Calculated properties

TASK run on defect complex V_O + 2 H near the heterointerface of an amorphous SiO₂ film on amorphous InGaZnO₄, d_int = 5.6 Å (in a-SiO₂, from interface #1) (remark: one site in one model; one charge is only metastable; the passivant doesn't stay bonded at the defect; includes a wider rearrangement of the stack; an unsure charge correction; the same calculation in HSE06 missed its lab check) finished: transition level above valence band of amorphous InGaZnO4 (+4/+3) = 3.33 eV